Calculated properties

[DFT (PBEsol)] Si at the Σ13 (510)[001] symmetric tilt grain boundary in fcc Cu, 1.02 solute atoms per nm² (remark: the same calculation in r2SCAN missed its lab check): energy change on moving the solute from its most stable bulk Cu site to the most stable segregation site (negative if bound) = -0.33 eV